Calculated properties

PBEsol run on ScIr₂Al in Fm3̄m finished: room-temperature resistivity = 6.9 μΩ cm
r2SCAN run on ThRhGa in P6̄2m finished: room-temperature resistivity = 49.8 μΩ cm
r2SCAN run on Ru₃OsSi₄ in Im3̄m finished: room-temperature resistivity = 4.0 μΩ cm
r2SCAN run on Li2IrAl in F-43m finished: room-temperature resistivity = 6.4 μΩ cm
PBEsol run on BaZn₂Ge₂ in I4/mmm finished: room-temperature resistivity = 39.7 μΩ cm
PBEsol run on Pt2CuIn in I4/mmm finished: room-temperature resistivity = 3.6 μΩ cm
PBEsol run on LaAlSi in P6₃/mmc finished: room-temperature resistivity = 28.9 μΩ cm
r2SCAN run on Li₂InSn₄ in P4/mbm finished: room-temperature resistivity = 17.8 μΩ cm
r2SCAN run on CaNi₂Si in P6₃/mmc finished: room-temperature resistivity = 11.7 μΩ cm
PBEsol run on ScNi₂Ga in Fm3̄m finished: room-temperature resistivity = 18.9 μΩ cm
r2SCAN run on Sc₂GeTe in P6̄m2 finished: room-temperature resistivity = 35.1 μΩ cm
PBEsol run on YbZnGaH in P4/nmm finished: room-temperature resistivity = 16.5 μΩ cm
PBEsol run on BaAuSn₃ in I4mm finished: room-temperature resistivity = 20.3 μΩ cm
r2SCAN run on LaNi₂Si₂ in I4/mmm finished: room-temperature resistivity = 26.5 μΩ cm
PBEsol run on Zr7Zn in P-6m2 finished: room-temperature resistivity = 132.6 μΩ cm
r2SCAN run on MgZrIr₂ in Fm3̄m finished: room-temperature resistivity = 7.2 μΩ cm
PBEsol run on SrCaN in R3m finished: room-temperature resistivity = 10.8 μΩ cm
r2SCAN run on Y₂AlSi₂ in Immm finished: room-temperature resistivity = 25.7 μΩ cm
PBEsol run on WMo₃C₄ in P6̄m2 finished: room-temperature resistivity = 8.5 μΩ cm
r2SCAN run on PdBi2 in I4/mmm finished: room-temperature resistivity = 40.2 μΩ cm
PBEsol run on Hf₂MoTc in Fm3̄m finished: room-temperature resistivity = 14.3 μΩ cm
PBEsol run on Mg₂TiB₆ in P6/mmm finished: room-temperature resistivity = 9.1 μΩ cm
r2SCAN run on LiSn in P2/m finished: room-temperature resistivity = 15.1 μΩ cm; vs measured: resistivity = 30.1 μΩ cm (323 K, electrical conductivity)
PBEsol run on rock-salt LaSe in Fm3̄m finished: room-temperature resistivity = 17.4 μΩ cm; vs measured: resistivity = 50 μΩ cm (NaCl type)